SnWS4 (space group Pmma, #51)
functional: DFT-PBEsol
mean distance from the W site to its 6 nearest neighbours: 2.393 Å